Computed values

[PET-MAD-S 1.6 (machine-learned potential)] HfZr2TiO8 (space group Amm2) (remark: doubtful: the cell and its end members may not have kept one structure): energy of mixing from HfZr3O8 and HfTi3O8 in the Amm2 structure = 30.13 meV/atom